First-principles data

With an independent-particle absorption spectrum (r²SCAN, shifted to G0W0's gap), we obtain for LiTaMoO$_{6}$ [R3] an optical birefringence at 285 nm of 0.174, an index of refraction at 285 nm of 3.06 and a computed optical absorption edge minus bandgap of 0.04 eV.